* clean (0001) surface of hexagonal La$_2$O$_3$, surface O atom (bonded to 3 La, and to Mo of the adsorbate; 0.3 Å above the adsorbate-free surface's top heavy atom) beside intact adsorbed MoO2Cl2, areal coverage of 0.83 per square nanometer: r²SCAN+rVV10 smallest bonded O–La distance 2.47 Å, length of the longest oxygen–lanthanum bond 2.57 Å, substrate–adsorbate bond distance d(O–Mo) 1.90 Å